* SiMe3(NHSiMe3) adsorbed on α-cristobalite SiO2(101) with 2.4 OSiMe3 and 2.4 OH per nm², coverage 0.61 per nm², intact: ωB97M-V//r2SCAN+rVV10 (remark: not checked against measurements; one of several forms of this termination) adsorption energy (negative if bound) -0.59 eV
* H/Si(100)-(2×1) at 1 ML coverage (one H on each dimerized Si), band of the antisymmetric Al-C stretch of CH3 bonded to Al (mixed with the rock of CH3 bonded to Al; one mode per cell) at the reacting site after the step Si-H* + AlMe3 → Si-AlMe2* + CH4, cell area 1.2 nm²: GGA-PBEsol (remark: the product may have lower forms) harmonic wavenumber 683 cm-1